Calculated properties

| Compound | Symmetry | Functional | Remark | Bulk modulus [GPa] |
|---|---|---|---|---|
| Sc2NiAl | P4/mmm, #123 | DFT-PBEsol | - | 95 |
| BaLiIn3 | I-4m2, #119 | DFT-PBEsol | - | 36 |
| MgK2ZnH2F4 | I4/mmm, #139 | B3LYP | - | 34 |
| CdZn3O4 | P-43m | PET-OMAD-S (machine-learned potential) | - | 132 |
| Hf2Sn | I4/mmm | DFT-PBEsol | - | 121 |
| ScAgIn | Amm2, #38 | DFT-PBEsol | - | 85 |
| LaYGaAl | F-43m, #216 | HSE12 | - | 61 |
| Ni2CuGa | I-4m2, #119 | DFT-PBEsol | - | 190 |
| Ni2AuAg | Fm-3m, #225 | DFT-PBEsol | - | 177 |
| Zr3VC2N2 | R-3m | PET-OMat-S (machine-learned potential) | not the ground state | 224 |
| FeIrRh3 | Cm, #8 | PET-OMat-S (machine-learned potential) | not the ground state | 216 |
| GaAl6P3As4 | C2/m, #12 | DFT-r2SCAN | - | 92 |